Simulation summary

NiErC2 [Amm2], Lu-on-Er substitution (LuEr), x_Lu = 25% by HSE06 -> total spin magnetic moment of the cell 9.048 μ_B, highest spin moment of any atom 3.002 μ_B
Ti3Nb3Co7 [R3m], neutral Co vacancy (site 3 of 3), 52-atom cell by PBEsol (remark: doubtful: two programs disagree under PBEsol) -> total spin magnetic moment of the cell 5.933 μ_B
Al5NiFe4 [P4/mmm], Ag-on-Ni substitution (AgNi), site fraction 1/4 by PBEsol (remark: doubtful) -> total spin magnetic moment of the cell 8.761 μ_B
Ge13Si3 [Cm], Mn-on-Si substitution (MnSi) (site 2 of 3), site fraction 1/12 by r²SCAN (remark: doubtful: the moment doesn't fit the electron count, so bands are partly filled on this k-mesh) -> total spin magnetic moment of the cell 3.214 μ_B, highest spin moment of any atom 3.716 μ_B
YLiCs2I6 [Fm-3m], neutral Li monovacancy (VLi), periodic cell with 40 atoms by HSE06+SOC (remark: doubtful) -> total spin magnetic moment of the cell 0.946 μ_B
GaCo2Y2 [C2/m], Hg-on-Ga substitution (HgGa), site fraction 1/6 by r²SCAN (remark: doubtful) -> total spin magnetic moment of the cell 10.64 μ_B
Zn3HgCd3S7 [R3m], neutral Cd monovacancy (VCd) (site 2 of 3), periodic cell with 42 atoms by r²SCAN (remark: doubtful: the moment doesn't fit the electron count, so bands are partly filled on this k-mesh) -> total spin magnetic moment of the cell 1 μ_B, highest spin moment of any atom 0.231 μ_B
HgMgI2 [P6_3/mmc], neutral I monovacancy (VI), periodic cell with 32 atoms by LDA (remark: doubtful: the moment doesn't fit the electron count, so bands are partly filled on this k-mesh) -> total spin magnetic moment of the cell 0.556 μ_B, highest spin moment of any atom 0.018 μ_B
cesium carbonate (Cs2CO3) [P2_1/c], neutral Cs monovacancy (VCs) (12-fold site), periodic cell with 24 atoms by HSE06 (remark: doubtful) -> total spin magnetic moment of the cell 1 μ_B
calcium tungstate (CaWO4) [I4_1/a], Sb-on-W substitution (SbW), x_Sb = 12.5% by LDA -> total spin magnetic moment of the cell 0.970 μ_B, highest spin moment of any atom 0.086 μ_B
Sb4STe5, neutral Sb monovacancy (VSb) (site 3 of 4) in a sheet, periodic cell with 20 atoms by TASK (remark: doubtful: the moment doesn't fit the electron count, so bands are partly filled on this k-mesh) -> total spin magnetic moment of the cell 1.222 μ_B, highest spin moment of any atom 0.198 μ_B
wurtzite ZnSe [P63mc], C substituting for Se, 1 in 18 by LDA (remark: doubtful) -> total spin magnetic moment of the cell 0.274 μ_B, highest spin moment of any atom 0.090 μ_B
RbHSeO4 [P1], neutral H vacancy (site 2 of 3), 42-atom cell by r²SCAN -> total spin magnetic moment of the cell 1 μ_B, highest spin moment of any atom 0.544 μ_B
MoNb2Si2 [P4/mbm], Cr-on-Mo substitution (CrMo), site fraction 1/6 by r²SCAN (remark: doubtful) -> total spin magnetic moment of the cell 2.244 μ_B
MgCd2ZnO4 [C2/m], Cu substituting for Cd, 1 in 8 by r²SCAN -> total spin magnetic moment of the cell 1 μ_B, highest spin moment of any atom 0.648 μ_B
MgAl2O4 spinel [Fd-3m], In substituting for Mg, 1 in 8 by r²SCAN -> total spin magnetic moment of the cell 1 μ_B, highest spin moment of any atom 0.152 μ_B
YTiNO2 [I212121], neutral Ti vacancy, 40-atom cell by r2SCAN+rVV10 -> total spin magnetic moment of the cell 2 μ_B, highest spin moment of any atom 0.351 μ_B
ilmenite-type zinc metasilicate [R-3], Na-on-Zn substitution (NaZn), site fraction 1/8 by MGGAC -> total spin magnetic moment of the cell 0.998 μ_B, highest spin moment of any atom 0.059 μ_B
americium(II) iodide (AmI2) [P2_1/c], Br-on-I substitution (BrI) (3-fold site), site fraction 1/16 by HSE06 -> total spin magnetic moment of the cell 56 μ_B, highest spin moment of any atom 6.922 μ_B
yttrium fluoroselenide (YSeF) [P6_3/mmc], Bi-on-Se substitution (BiSe), site fraction 1/18 by r2SCAN+D3(BJ) -> total spin magnetic moment of the cell 1 μ_B, highest spin moment of any atom 0.414 μ_B
BiSrLi [Pnma], neutral Bi monovacancy (VBi), periodic cell with 24 atoms by PBEsol (remark: doubtful: the moment doesn't fit the electron count, so bands are partly filled on this k-mesh) -> total spin magnetic moment of the cell 0.863 μ_B, highest spin moment of any atom 0.044 μ_B
Zn2CdMgTe4 [R3m], Bi-on-Te substitution (BiTe) (next to 1 Cd and 3 Zn), site fraction 1/16 by vdW-DF-cx (remark: doubtful) -> total spin magnetic moment of the cell 0.452 μ_B, highest spin moment of any atom 0.140 μ_B
CuPt6Fe [Fm-3m], neutral Fe monovacancy (VFe), periodic cell with 32 atoms by TM (remark: not the ground state; doubtful) -> total spin magnetic moment of the cell 11.46 μ_B
MgZnSe2 [I-42d], Sb substituting for Mg, 1 in 8 by r²SCAN (remark: doubtful: the moment doesn't fit the electron count, so bands are partly filled on this k-mesh) -> total spin magnetic moment of the cell 0.705 μ_B, highest spin moment of any atom 0.214 μ_B
chalcopyrite copper gallium sulfide, Rh-on-Cu substitution (RhCu), site fraction 1/8 by revPBE0 -> total spin magnetic moment of the cell 2 μ_B, highest spin moment of any atom 1.259 μ_B
chalcopyrite-type zinc tin phosphide, Mg-on-Sn substitution (MgSn), site fraction 1/10 by PBEsol (remark: doubtful) -> total spin magnetic moment of the cell 0.438 μ_B, highest spin moment of any atom 0.024 μ_B
Ga4PAs2Sb [Amm2], neutral Sb monovacancy (VSb), periodic cell with 32 atoms by AM05 (remark: doubtful: the moment doesn't fit the electron count, so bands are partly filled on this k-mesh) -> total spin magnetic moment of the cell 0.634 μ_B, highest spin moment of any atom 0.128 μ_B
AgSr2O2Br [R-3m], Hg-on-Ag substitution (HgAg), site fraction 1/4 by LAK -> total spin magnetic moment of the cell 1 μ_B, highest spin moment of any atom 0.267 μ_B
Ga2InSb3 [Cc], Ti-on-Ga substitution (TiGa) (site 1 of 2), site fraction 1/12 by r2SCAN+rVV10 -> total spin magnetic moment of the cell 1 μ_B, highest spin moment of any atom 0.927 μ_B
PbRbAs [P6_3mc], Au-on-Pb substitution (AuPb), site fraction 1/8 by PBEsol+D3(BJ) (remark: doubtful: the moment doesn't fit the electron count, so bands are partly filled on this k-mesh) -> total spin magnetic moment of the cell 0.551 μ_B, highest spin moment of any atom 0.081 μ_B
Bi2SrO4 [C2/m], Ca-on-Bi substitution (CaBi) (site 2 of 2), site fraction 1/8 by r2SCAN+D3(BJ)-ATM -> total spin magnetic moment of the cell 1 μ_B, highest spin moment of any atom 0.314 μ_B
UPd2S4 [C2/c], Se substituting for S, 1 in 16 by BEEF-vdW -> total spin magnetic moment of the cell 8 μ_B, highest spin moment of any atom 2.108 μ_B